bare Pt(111), band of the antisymmetric Pt-O stretch of O bonded to three Pt (2 modes per cell) at the reacting site after the step MoO2Cl2 → MoOCl2* + O*, 1.1 nm² cell by PBEsol (remark: not checked against measurements; the product may have lower forms) → infrared intensity (per cell, field normal to the surface) 0.0 km/mol